We ran RPBE on C₂H₂ on unpassivated NiSi(010) in Pnma notation (short axis = b) (molecular adsorption, coverage 0.89 nm⁻²) (remark: not checked against measurements; the thin slab distorts; the surface is metastable, as it has a lower form) and found that its binding energy to the surface (negative if bound) is -2.26 eV.
When an O atom (in C4H10AlO; bonded to C and Al) of the adsorbed product of the step Si-H* + AlMe2(OiPr) → Si-AlMe(OiPr)* + CH4 on Si(100)-(2×1), with one H on each dimer atom (coverage 0.85 per nm²) is calculated with r2SCAN+rVV10 (remark: the product may have lower forms), the internuclear distance of the oxygen-carbon bond is 1.42 Å, the internuclear distance of the oxygen-aluminum bond is 1.69 Å and the z coordinate relative to the highest non-hydrogen atom of the slab without adsorbate is 3.5 Å.
When an N atom (in C9H24HfN3; bonded to 2 C and Hf, and to Hf of the surface; one of 2 alike) of the adsorbed product of the step O-H* + Hf(NEtMe)4 → O-Hf(NEtMe)3* + HNEtMe on surface-hydroxylated m-HfO₂(-111) (2.3 OH_t and 2.3 OH_br per nm²) (at a coverage of 0.76/nm²) is calculated with r2SCAN+rVV10 (remark: the product may have lower forms), the internuclear distance of the nitrogen-carbon bond is 1.48 Å, the internuclear distance of the nitrogen-hafnium bond is 2.17 Å, the bond length between adsorbate N and surface Hf is 2.38 Å and the z coordinate relative to the highest non-hydrogen atom of the slab without adsorbate is 0.6 Å.
We ran PBEsol on antipolar o-ZrO₂ (Pbca) containing 6.25% La and 3.12% Ge on a cation basis plus compensating V_O on 1.56% of the O sublattice (zero external stress, random alloy modelled by one Zr₂₉La₂GeO₆₃ SQS) (remark: not checked against measurements) and found that its E − E_Pca2_1 is -6.5 meV per formula unit.
We ran r2SCAN + defect scattering theory on the point defect Re_Cu in Cu (Fm-3m, No. 225) and found that its residual resistivity per atomic percent in the dilute limit is 16.5 μΩ cm per at.%.
When the reaction O-H* + Mo(PhEt)2 → O-Mo(PhEt)(PhEt·H)* (Mo(PhEt)2 = bis(ethylbenzene)molybdenum) at a full inhibitor layer of aniline (bound by aniline + OH* → C6H6N* + H2O; 4.5 per nm²) on amorphous Al2O3 with 7.2 OH per nm² (1.11 nm² cell) is calculated with rev-vdW-DF2//r2SCAN+rVV10 (remark: not checked against measurements; a structure isn't fully relaxed; a surface atom is drawn up, over an unknown barrier; from a constrained structure, not a true saddle; one patch of a glass that a learned potential made; the slab has a lower form), the E_TS − E(separated reactants) is 8.90 eV and the E_TS(inhibited) − E_TS(uninhibited), each at its best site is 8.44 eV.
When a (100)-oriented freestanding β-Ga₂O₃ (C2/m) film 6 cation layers thick (indexing cell 12.2 × 3.0 × 5.8 Å, surface cell 2×1, HCl coverage per face: 2 per 35 Å²) is calculated with r2SCAN on r2SCAN+rVV10 geometries (remark: not checked against measurements), the E_surf (mean of both faces, relative to the crystal and free HCl at 0 K) is -0.05 J m-2, the energy relative to the bulk β (C2/m) phase and free HCl at 0 K is -8.4 meV per cation and the ΔE_ads per HCl vs. the bare slab (exothermic if negative) is -0.794 eV.
When the gas-phase reaction Si(CH3)3(NHSi(CH3)3) + Si(OH)2(OSiH3)2 → Si(CH3)3(OSi(OH)(OSiH3)2) + Si(CH3)3(NH2) (second reactant: a molecular model of a geminal silanol; surface modeled: silica) is calculated with transition-state theory with Eckart tunneling on ωB97M-V//ωB97X-D3(BJ) (remark: not checked against measurements), the log10 of the high-pressure-limit rate constant (cm³ molecule⁻¹ s⁻¹) at 100 °C is -26.1, the log10 of the high-pressure-limit rate constant (cm³ molecule⁻¹ s⁻¹) at 200 °C is -24.5, the log10 of the high-pressure-limit rate constant (cm³ molecule⁻¹ s⁻¹) at 300 °C is -23.4 and the log10 of the high-pressure-limit rate constant (cm³ molecule⁻¹ s⁻¹) at 400 °C is -22.7.
When the aqueous deprotonation reaction [Ni(OH)₂(H₂O)₄]⁺ → [Ni(OH)₃(H₂O)₃] + H⁺ is calculated with ωB97M-V/SMD//B3LYP-D4 with no outer waters and a literature proton hydration energy (remark: this method missed its lab check; the method's mean absolute error on like measurements is 4.1 log units), the acid dissociation constant (pKa) at 25 °C is 3.7 and the ΔG° of reaction at 25 °C is 21.3 kJ mol⁻¹.
When the gas-phase dissociative electron attachment e⁻ + IrO2I2 → IrOI2⁻ + O is calculated with B2GP-PLYP-D3(BJ)//ωB97X-D3(BJ) (remark: not checked against measurements; spin-contaminated), the thermochemical threshold at 0 K is 0.69 eV.
When the band of the Si-O stretch of O bonded to Hf and Si (the lower in wavenumber of 2 such; one mode per cell) at the reacting site after the step O-H* + O-Hf(NEtMe)3* → (O)2Hf(NEtMe)2* + HNEtMe (earlier: Hf(NEtMe)4 binds at O-H and loses NEtMe as HNEtMe) on OH-terminated amorphous SiO₂ (4.1 OH nm⁻²) (in-plane cell area of 1.5 nm²) is calculated with rev-vdW-DF2 (remark: one small patch, and a learned potential made the glass; the product may have lower forms), the average length of the bonds undergoing the stretching vibration is 1.624 Å.
We ran r2SCAN on Cl at the Σ17 (530)/[001] STGB of body-centered cubic Mo (energetically preferred interstitial position, 0.87 nm² of boundary area per solute atom) (remark: this method missed its lab check) and found that its segregation energy relative to a substitutional site in bulk Mo (negative = favorable segregation) is -1.82 eV.
We ran HSE06 on r2SCAN geometries on an O atom (bonded to 1 Ga and 2 Zn at 1.88 to 1.93 Å) in amorphous InGaZnO4 (cooled at 3 K/ps) (defect-free, quenched sample 3) (remark: such values missed their lab check; a learned potential made the glass) and found that its nuclear quadrupole coupling constant C_Q of ¹⁷O is 4.42 MHz.
When the gas-phase dissociation AlF2I⁺ → AlF2⁺ + I is calculated with ωB97M-V//ωB97X-D3(BJ) (remark: not checked against measurements), the fragmentation energy at 0 K is 1.91 eV.
When Nb (Im-3m, No. 229) (r2SCAN-optimized geometry) is calculated with LAK, the average Fermi velocity is 6.90 ×10⁵ m/s.
When the gas-phase dissociative ionization e⁻ + Sn(O)Me2 → Sn(O)Me⁺ (rearranged) + CH3 + 2 e⁻ is calculated with PBE0-D3(BJ)//ωB97X-D3(BJ) (remark: not checked against measurements), the thermochemical threshold at 0 K is 7.61 eV.
When Ca on Al's site in Al2Ca (Fd-3m) is calculated with RPBE + dilute-defect thermodynamics (remark: not checked against measurements), the effective energy of formation of the defect at low temperature, stoichiometric crystal is 1.73 eV.
When Li on Ga's site next to interstitial Li in wurtzite GaN (P63mc) (charge -1, Cs symmetry, local vibrational mode: the 5th highest of 9 found about its light atoms, in a phonon gap) is calculated with r2SCAN (remark: further local modes may be missing), the modal KE fraction on the defect Li with the larger d_min(Li–N) is 0.42, the fractional contribution to the kinetic energy of the mode from one nitrogen atom located 2.07 Å from the defect lithium is 0.14, the fractional contribution to the kinetic energy of the mode from one nitrogen atom located 2.06 Å from the defect lithium is 0.12, the fraction of the mode's kinetic energy on a Ga atom 2.32 Å from the defect's Li atom is 0.05, the fraction of the mode's kinetic energy on a Ga atom 2.33 Å from the defect's Li atom is 0.05 and the fractional contribution to the kinetic energy of the mode from one nitrogen atom located 2.36 Å from the defect lithium is 0.02.
When Cu₈Cs₃Se₆ (C2/m, No. 12) (r2SCAN-relaxed structure, b < c < a) is calculated with HSE06, the average Fermi velocity is 3.18 ×10⁵ m/s.
We ran PBE0-D3(BJ) on gaseous [BMe2(OtBu)]2 and found that its B-C bond length (central atom to ligand) is 1.599 Å, its B-O bond length (central atom to ligand) is 1.560 Å, its intrinsic atomic orbital (IAO) charge of the central B atom is 0.41 e, its Bader charge of the central B atom is 2.12 e and its through-space distance between the two central atoms is 2.299 Å.
When the gas-phase reaction Hf(OMe)3(OiPr) → HfH(OMe)3 + Me2CO is calculated with transition-state theory on ωB97M(2)//PBE0-D3(BJ) (remark: not checked against measurements; the saddle lies below the separated products), the log10 of the HPL rate constant k∞ in s⁻¹ at 200 °C is -7.6, the log10 of the HPL rate constant k∞ in s⁻¹ at 300 °C is -3.9 and the log10 of the HPL rate constant k∞ in s⁻¹ at 400 °C is -1.3.
We ran PBE0-D3(BJ) on the gas-phase reaction Y(OtBu)3 + H2O → Y(OH)(OtBu)2 + tBuOH (remark: not checked against measurements; the saddle lies below the separated products; the reactants first form a complex; the barrier from the reactants' complex may be much higher) and found that its Δ‡H (one step, 298 K, from separated reactants) is -85.2 kJ mol⁻¹ and its entropy of the transition state relative to the separated reactants at 298 K and 1 bar, single step is -175 J/(mol K).
We ran rev-vdW-DF2 on the reaction Ni(iPr-amd)2* → Ni(CH3CH(CH2)NC(CH3)NCH(CH3)CH3)(iPr-amd)* + H* on Al/Ni-terminated NiAl(110) precovered with 8.5 H per nm² (1.64 nm² cell, iPr-amd: N,N'-diisopropylacetamidinate) and found that its C-H bond length in the transition state (breaking bond) is 1.59 Å, its imaginary frequency of the transition state (magnitude, rigid slab) is 1127 cm^-1, its net charge on the adsorbate at the saddle point (Bader partitioning) is -0.70 e and its zero-point energy correction to the forward activation energy is -0.21 eV.
We ran ωB97M-V//ωB97X-D3(BJ) on the gas-phase dissociation Ga(NMe3) → Ga + NMe3 (remark: not checked against measurements) and found that its BDE at 0 K is 0.43 eV.
We ran r2SCAN on a Zn atom (bonded to 4 O; to 5 O without the defect; 3.61 Å from the defect) at interstitial H (charge -1; as H on metal; nearest metals Zn at 1.7 Å, In at 1.9 Å, In at 2.9 Å, Zn at 3.1 Å and In at 3.5 Å) in amorphous 5:1:3 indium-gallium-zinc oxide (remark: such values missed their lab check; a learned potential made the glass; usually not the lowest form at this charge; includes a lasting rearrangement of the glass) and found that its ⁶⁷Zn C_Q is 41.5 MHz and its electric field gradient asymmetry parameter is 0.17.
When gaseous NbCl (name: niobium monochloride) is calculated with ωB97M-V without VV10//ωB97X-D3(BJ), the molecular dipole moment is 4.00 D.
When the gas-phase reaction Si(CH3)3(N(CH3)2) + SiF(OSiH3)3 → SiF(CH3)3 + Si(OSiH3)3(N(CH3)2) (second reactant: a molecular model of a fluoride; surface modeled: silica) is calculated with ωB97X-D3(BJ), the reaction entropy change ΔS at 298 K and a pressure of 1 bar is -0.4 J/(mol K) and the zero-point vibrational energy contribution to the heat of reaction is -0.2 kJ mol⁻¹.
We ran LDA on the P21/c phase of ZrO₂ (lattice-matched to the polar phase's (001) plane under 0% biaxial strain, in its own preferred orientation by energy) (remark: not checked against measurements) and found that its minimum pseudocubic lattice parameter is 5.016 Å, its intermediate edge length of the pseudocubic cell is 5.213 Å and its pseudocubic long-axis length is 5.233 Å.
When an inhibitor layer of acetylacetone (enol) (bound by Hacac → C5H7O2* + ½ H2) on bare Pt(111) (1.67 nm² cell) is calculated with r2SCAN+rVV10 (remark: this method missed its lab check on layers' densities and losses; the first product reacted further), the saturation packing density, limited by available sites or by a loss of over 0.9 eV in energy gain relative to the first molecule is 2.4 molecules per nm².
We ran rev-vdW-DF2 on CH₃(ads) on CH-precovered Rh(111) with a CH areal density of 4.0 × 10^14 cm⁻² (in-plane cell area 1.01 nm²) and found that its net adsorbate charge (Bader partitioning of the electron density) is -0.13 e, its Δφ on adsorption is -0.09 eV and its highest harmonic vibrational frequency of the adsorbate is 3013 cm^-1.
We ran RPBE on Cu-for-Ni substitution at the coincidence-site-lattice interface of NiAl(110) with O-terminated α-quartz SiO₂(0001) (one impurity atom per 1.74 nm², near-coincidence match of 15:8 surface cells, in-plane rotation 30°, misfit accommodated by straining SiO₂ 2.9% and 0.8%) (remark: the same calculation in r2SCAN missed its lab check; an idealized interface, with no sites tried inside the SiO2; the partner has distorted; the conductor would break within itself first; the fracture surfaces are metastable; the bare oxygen-rich face may have a lower form) and found that its Rice-Wang strengthening energy per solute atom (positive = strengthening, negative = embrittling), solute remaining on the NiAl surface is 0.05 eV.
We ran scalar-relativistic ωB97M-V on the As + Ba system (two neutral atoms in free space) (lowest electronic state obtained, classical binary collision, repulsive part of the potential only, energy in the centre-of-mass frame) (remark: not checked against measurements) and found that its cross section for momentum transfer at an energy of 100 eV is 5.31 Å², its cross section for momentum transfer at an energy of 300 eV is 3.24 Å², its cross section for momentum transfer at an energy of 1000 eV is 1.76 Å² and its cross section for momentum transfer at an energy of 3000 eV is 0.922 Å².